a Si dangling bond (backed by three O) near the interface of SiO2 on Si0.75Ge0.25(001) strained to Si, 3.6 Å into the amorphous SiO2 from interface 2, total charge 0, reaction: Si• + NH3 → Si-NH2 + H; r²SCAN (remark: one path at one site in one model; the bonds that change differ from those named; an end point may not be fully relaxed; the products have a lower arrangement; only H's modes are counted; not checked against measurements); zero-point correction to the forward barrier (with hydrogen) -0.265 eV; zero-point correction to the forward barrier (with deuterium) -0.188 eV; zero-point correction to the reverse barrier (with hydrogen) 0.040 eV; zero-point correction to the reverse barrier (with deuterium) 0.028 eV; zero-point correction to the reaction energy (with hydrogen) -0.305 eV; zero-point correction to the reaction energy (with deuterium) -0.216 eV
gaseous ZnEt(NHtBu), name: (tert-butylamido)(ethyl)zinc; G0W0@ωB97X-D3(BJ)//ωB97X-D3(BJ) (remark: not checked against measurements); binding energy of occupied level 20 (counted from the highest, with levels of like energy grouped) 16.6 eV; binding energy of occupied level 21 (counted from the highest, with levels of like energy grouped) 18.1 eV; binding energy of occupied level 22 (counted from the highest, with levels of like energy grouped) 19.9 eV; binding energy of occupied level 23 (counted from the highest, with levels of like energy grouped) 22.2 eV; binding energy of occupied level 24 (counted from the highest, with levels of like energy grouped) 23.6 eV; binding energy of occupied level 25 (counted from the highest, with levels of like energy grouped) 26.8 eV
Cu segregated to the Σ3 (111)[1-10] symmetric tilt GB in body-centred cubic W, solute coverage of 1.44 nm⁻²; r²SCAN (remark: this method missed its lab check); segregation energy from its most stable site in bulk W (negative if bound) (most stable site) -1.49 eV
third transition state in the aqueous cleavage of the Si-O bond of Si(OH)3-OH by water (helped by NH3), 3 further explicit waters, etchant at 1 mol/L, associative path; at this point: H transfer; ωB97M-V/SMD//B3LYP-D4; Si-O Wiberg bond order (bond to the leaving group) 0.46; intrinsic atomic orbital charge on the central Si 1.87 e; intrinsic atomic orbital charge on the leaving O -0.79 e
fluorinated rutile TiO2(110), with 5.2 terminal F and 5.2 bridging F per nm², intact adsorbed MeOH, coverage 0.87 per nm²; r2SCAN on r2SCAN+rVV10 geometries (remark: one of several forms of this termination; the surface is metastable, as it has a lower form); shift of the vacuum level by the adsorbate (relative to the adsorbate-free surface) -0.86 eV
initial complex formed between AlH(CH3)2 and GeH2 in the gas phase en route to the insertion product AlH(GeH2CH3)(CH3), 2S+1 = 1; ωB97M-V//ωB97X-D3(BJ) (remark: not checked against measurements); enthalpy at 298 K relative to the separated reactants -161.7 kJ/mol
perovskite KNbO3, (110) film at 0% biaxial strain, space group R3m; PBEsol (remark: not checked against measurements; one mode may be slightly unstable); lowest zone-center optical phonon (20-atom cell, no LO-TO splitting) 110 cm-1; highest zone-center optical phonon (20-atom cell, no LO-TO splitting) 887 cm-1
gaseous ZnMe(OCH2CF3), name: methyl(2,2,2-trifluoroethoxo)zinc; binary-encounter-Bethe (BEB) theory on G0W0 levels//ωB97X-D3(BJ) (remark: not checked against measurements); electron energy at the peak of the ionization cross section 102 eV
gaseous SbH(NEtMe)2⁻, doublet, anion of: bis(ethylmethylamido)hydridoantimony; ωB97X-D3(BJ) (remark: the ion is at best metastable); Sb-H distance (center to ligand) 1.719 Å; Sb-N distance (center to ligand) 2.210 Å; H-Sb-N angle 82 degrees; N-Sb-N angle 154 degrees
amorphous InGaZnO4 with a surface OH density of 6.9 nm⁻², band of the bend of OH bonded to two Zn (mixed with the twist of SiH2 bonded to two O; one mode per cell) at the reacting site after the step O-H* + O-SiH2(NHtBu)* → (O)2SiH2* + tBuNH2 (earlier: SiH2(NHtBu)2 binds at O-H and loses NHtBu as tBuNH2), 1.2 nm² supercell; r2SCAN+rVV10 (remark: one small patch, and a learned potential made the glass; the product may have lower forms); share of the named motion in the band 52 %
aqueous conversion of [Mg(C2H3O2)(OH)(H2O)4] (octahedral, singlet, ligand bound by 1 carboxyl O) to [Mg(C2H3O2)(OH)(H2O)2] (trigonal bipyramidal, singlet, ligand bound by 2 carboxyl O), balanced by liquid water; ligand, in any protonation state: acetate; ωB97M-V/SMD//B3LYP-D4 with no outer waters (remark: not checked against measurements); standard Gibbs energy change at 25 °C 3.5 kJ/mol
a Si dangling bond (backed by two Si and one O) near the interface of HfSiO4 on Si(001), 0.6 Å into the Si from interface 2, the lower (001) face of Si against HfSiO4, total charge 0, reaction: Si-Cl + H2O → Si-OH + HCl; RPBE (remark: one path at one site in one model; more than one step, with one saddle converged; not checked against measurements); energy of the transition state relative to the neutral passivated site alone and H2O in the gas 1.51 eV
SiO2(101) (α-cristobalite, single SiOH: 4.9 nm⁻²), B atom (in C4H10BO2; bonded to 2 O, and to O of the surface) of the adsorbed product of the step O-H* + B(OEt)3 → O-B(OEt)2* + EtOH, coverage = 0.61/nm2; r2SCAN ΔSCF on r2SCAN+rVV10 geometries (remark: its lab check passed, but had no case like this; the product may have lower forms); core-level B 1s binding energy (from the vacuum level of the adsorbate-free surface, calibrated to one measured line) 198.28 eV
reactant complex of the gas-phase abstraction Co(tmeda)Cl2 + OH → Co(CH3N(CH2)CH2CH2N(CH3)CH3)Cl2 + H2O, triplet; tmeda: tetramethylethylenediamine; PW6B95-D3(BJ)//ωB97X-D3(BJ) (remark: not checked against measurements; spin-contaminated); enthalpy at 298 K relative to the separated reactants -130.4 kJ/mol
cubic aluminum antimonide, Pd dopant on an Al site; r2SCAN+rVV10 (remark: this charge state isn't settled); Bader charge of the Pd atom (defect charge +1) -0.38 e; Bader charge of the Pd atom (defect charge -1) -0.46 e
bare, unpassivated (001) surface of the monoclinic polymorph of HfO2, surface Hf atom (bonded to 5 O, and to C of the adsorbate; 0.8 Å below the adsorbate-free surface's top heavy atom) beside intact adsorbed SiMe4, coverage = 0.95/nm2; r2SCAN ΔSCF on r2SCAN+rVV10 geometries (remark: its lab check passed, but had no case like this; the surface is metastable, as it has a lower form; less sure for a transition metal in a compound); core-level Hf 4f7/2 binding-energy shift (relative to the substrate's own line) 0.12 eV; initial-state part of the Hf 4f7/2 shift (relative to the substrate's own line) 0.04 eV; final-state (screening) part of the Hf 4f7/2 shift (relative to the substrate's own line) 0.08 eV